Simulation summary

Within HSE06 hybrid DFT, the Cu_i defect in Si (silicon) (minimum-energy configuration at every charge state) is found to have a one third of the trace of the isotropic elastic dipole tensor, Tr(P)/3, in the +1 charge state with the Fermi energy at the valence-band edge (positive if the defect expands the lattice) of 3.8 eV. Within r2SCAN meta-GGA, the In_Al defect in CsCl-type ruthenium aluminide (remark: not checked against measurements) is found to have a principal value of the isotropic elastic dipole tensor, P (positive = expansive) of 9.4 eV.